Computed values

Crystal & Symmetry & Method & Remark & Result \\
\hline
Co2 Nb1 Ru2 Ti1 & #44 & DFT (LDA) & doubtful: it includes the strain energy of another functional's geometry & E_form -0.20 eV/atom \\
Al1 Pt2 Ti1 & #123 & HSE12 & - & wavenumber of the lowest-lying optical phonon at the Brillouin zone centre (negative if imaginary) 81.16 1/cm \\